| crystal | space group | functional | remark | result |
|---|---|---|---|---|
| Li₂Mn₃B₃O₉ | P-1, no. 2 | r2SCAN+U | - | ΔE_f -2.38 eV per atom |
| DyGaO₃ (dysprosium orthogallate) | Pnma, no. 62 | hybrid DFT (HSE06) | 4f levels left out | computed direct band gap 5.74 eV; computed E_g^SOC 5.72 eV |